First-principles data

PBEsol run on HgInPSe in R3m (remark: without LO-TO splitting) finished: highest zone-center phonon frequency = 301 cm-1
LDA run on Nb2CuSn in P4/mmm (remark: doubtful) finished: mean Fermi velocity = 5.251 10⁵ m/s
LDA run on dry ice (carbon dioxide), at 6 GPa finished: theoretical smallest direct gap = 7.269 eV
r2SCAN run on BaLuO6Br in P312, at 6 GPa finished: volume = 14.7 Å³/atom